Computed values

Ag<sub>2</sub>Ga<sub>2</sub>GeO<sub>6</sub> [C2/m], at 9 GPa
functional: HSE06
frequency of the lowest Γ-point optical mode (negative values denote imaginary frequencies): 39.68 cm⁻¹

As<sub>2</sub>BeIn<sub>2</sub>P<sub>2</sub>Sn [C2], at 2 GPa
functional: PET-OMat-S (machine-learned potential)
frequency of the lowest Γ-point optical mode (negative values denote imaginary frequencies): 66.08 cm⁻¹

Al<sub>3</sub>BN<sub>2</sub>P<sub>2</sub> [Pm]
functional: PBEsol
frequency of the lowest Γ-point optical mode (negative values denote imaginary frequencies): 112.7 cm⁻¹

AsP [P-3m1], at 2 GPa
functional: rVV10
frequency of the lowest Γ-point optical mode (negative values denote imaginary frequencies): 44.88 cm⁻¹

Mg2Zn3CdS2Se4 [P1], -1.5% biaxial strain in the (100) plane
functional: r2SCAN
frequency of the lowest Γ-point optical mode (negative values denote imaginary frequencies): 51.40 cm⁻¹

F<sub>6</sub>MgZn<sub>2</sub> [P-31m]
functional: SevenNet-l3i5+D3(BJ) (machine-learned potential)
frequency of the lowest Γ-point optical mode (negative values denote imaginary frequencies): 73.33 cm⁻¹

C<sub>3</sub>Mg<sub>2</sub> [C2/m], +3% biaxial strain in the (100) plane, other dimensions held
functional: PBEsol
frequency of the lowest Γ-point optical mode (negative values denote imaginary frequencies): 208.3 cm⁻¹

CoRhTa [P6<sub>3</sub>/mmc], +3% biaxial strain in the (0001) plane
functional: MACE-MPA-0 (machine-learned potential)
frequency of the lowest Γ-point optical mode (negative values denote imaginary frequencies): 60.71 cm⁻¹

LaO<sub>8</sub>Ta<sub>2</sub>Y [P2], +1.2% biaxial strain in the (001) plane
functional: r2SCAN
frequency of the lowest Γ-point optical mode (negative values denote imaginary frequencies): 91.46 cm⁻¹
mean high-frequency relative permittivity: 4.307
static refractive index n(0) averaged over directions: 2.075

ordered Ga<sub>0.25</sub>Al<sub>0.75</sub>P<sub>0.5</sub>As<sub>0.5</sub> [R3m], on the lattice of GaAl3P2Sb2
functional: PBEsol
frequency of the lowest Γ-point optical mode (negative values denote imaginary frequencies): 62.98 cm⁻¹

C<sub>2</sub>N<sub>3</sub>V<sub>2</sub>W<sub>3</sub> [P-6m2]
functional: PBEsol
frequency of the lowest Γ-point optical mode (negative values denote imaginary frequencies): 88.65 cm⁻¹
e-ph resistivity at 300 K (I ∥ ab): 43.73 uOhm cm
EPC constant λ: 0.375
average distance an electron travels between collisions at 300 K: 6.661 nm

W3Mo3Pt2 [P-4m2]
functional: HSE06
frequency of the lowest Γ-point optical mode (negative values denote imaginary frequencies): 103.8 cm⁻¹